First-principles data

r2SCAN+rVV10 gives a surface Co atom (bonded to 9 Co, and to C of the adsorbate; 0.1 Å above the adsorbate-free surface's top heavy atom) beside reacted MgCp2 (split into C5H5Mg (on Co) and C5H5 (on Co)) on uncovered (0001) face of cobalt (at a coverage of 1.19/nm²) (remark: other products may be lower) a shortest bond length Co-Co of 2.43 Å, a longest bond length Co-Co of 2.53 Å and a bond length Co-C (to the adsorbate) of 2.01 Å.